one Mg atom on a free-standing 1H-MoTe2 monolayer with a top-bottom Te vacancy pair at the closest possible separation, adatom at its adsorption site, supercell with 61 sheet atoms | r²SCAN+rVV10 | HOMO energy referenced to vacuum at the atom-bearing face -4.58 eV | lowest unoccupied molecular orbital (LUMO) energy with respect to the vacuum on the atom's side of the sheet -3.96 eV